Calculated properties

1. tetragonal diplatinum silicide: r²SCAN shear strain at the peak stress 25 %, ideal shear strength of the (001) planes along a 9.84 GPa
2. PaUC2 [R-3m]: r²SCAN shear strain at the peak stress 30 %, ideal shear strength of the (001) planes along a 16.3 GPa
3. rhombohedral C₂GdTa [R3̄m, rhombohedral]: r²SCAN shear strain at the peak stress 15 %, ideal shear strength of the (001) planes along a 20.2 GPa
4. tetragonal CGa₂Ti₆ [P4/mmm, tetragonal]: r²SCAN shear strain at the peak stress 25 %, ideal shear strength of the (001) planes along a 15.04 GPa
5. Ca2Pt6Si3 [P-62m]: r²SCAN shear strain at the peak stress 22 %, ideal shear strength of the (001) planes along a 6.54 GPa
6. hexagonal C₃SiZr₄ [P6₃/mmc, hexagonal]: r²SCAN shear strain at the peak stress 11 %, ideal shear strength of the (001) planes along a 11.22 GPa
7. trigonal Cd₂MnTe₃ [P3m1, trigonal]: r²SCAN shear strain at the peak stress 32 %, ideal shear strength of the (001) planes along a 2.07 GPa
8. Cr5B3 [I4/mcm]: r²SCAN shear strain at the peak stress 20 %, ideal shear strength of the (001) planes along a 32.4 GPa
9. hexagonal K₆MnTe₄ [P6₃mc, hexagonal]: r²SCAN shear strain at the peak stress 30 %, ideal shear strength of the (001) planes along a 1.88 GPa